DFT results

We ran r²SCAN-D4//ωB97X-D3(BJ) on the gas-phase DI channel e⁻ + BBrI2 → 2e⁻ + BI2⁺ + Br (remark: not checked against measurements) and found that its 0 K thermochemical limit for the reaction is 10.96 eV. When the gas-phase dissociative electron attachment e⁻ + TiMeF3 → TiMeF2⁻ + F is calculated with PBE0-D3(BJ)//ωB97X-D3(BJ) (remark: not checked against measurements; a ground state's spin is unsure), the 0 K thermochemical limit for the reaction is 5.04 eV. When the gas-phase ion-pair formation e⁻ + BCl(OMe) → B(OMe)⁺ + Cl⁻ + e⁻ is calculated with ωB97M-V//ωB97X-D3(BJ) (remark: not checked against measurements), the 0 K thermochemical limit for the reaction is 8.50 eV. We ran B2GP-PLYP-D3(BJ)//ωB97X-D3(BJ) on the Cl-loss channel forming ZrHCl2⁻ in DEA to gaseous ZrHCl3 (remark: not checked against measurements; a ground state's spin is unsure) and found that its 0 K thermochemical limit for the reaction is 3.90 eV. When the electron-induced heterolytic cleavage SbH3 → SbH2⁺ + H⁻ in the gas phase is calculated with CCSD(T)//ωB97X-D3(BJ) (remark: not checked against measurements), the 0 K thermochemical limit for the reaction is 10.65 eV. When the fragmentation of an isolated ScCl3(NH3) molecule into ScCl3⁻ and NH3 upon electron attachment is calculated with B2GP-PLYP-D3(BJ)//ωB97X-D3(BJ) (remark: not checked against measurements), the 0 K thermochemical limit for the reaction is -0.16 eV. When the electron-induced fragmentation of a free Al(OH) molecule into a singly charged aluminum cation, neutral OH and 2 outgoing electrons is calculated with ωB97M-V//ωB97X-D3(BJ) (remark: not checked against measurements), the 0 K thermochemical limit for the reaction is 11.34 eV. We ran CCSD(T)//ωB97X-D3(BJ) on the reaction AlH3(thf)(g) + e⁻ → AlH2(thf)(g) + H⁻(g) (thf: tetrahydrofuran) (remark: not checked against measurements) and found that its 0 K thermochemical limit for the reaction is 3.00 eV.